Si(SiH3)2F-SiH3 + HF2⁻ + NH4⁺ (aqueous Si–Si cleavage, Si cluster model), associative route in 1 M pre-associated etchant with 3 extra explicit solvent waters by r2SCAN-D4/SMD//B3LYP-D4 (remark: this method missed its lab check; no saddle was found, so a constrained structure stands in for it) -> free energy of TS1 (Si–F formation with H transfer) relative to the isolated reactants at 25 °C 42.1 kJ/mol
wet-etch step in which aqueous OH⁻ breaks the Ge-O bond of the SiGe oxide model Ge(OH)2F-OSiH3, with 3 extra explicit water molecules and 1 M etchant, via an associative route by LC-ωPBE-D3(BJ)/SMD//B3LYP-D4 (remark: this method missed its lab check; no saddle was found, so a constrained structure stands in for it; in ωB97M-V/SMD it lies below a neighboring minimum, so is no barrier from that side) -> G(TS1) − G(separated reactants) for Ge–O formation at 25 °C 1.4 kJ/mol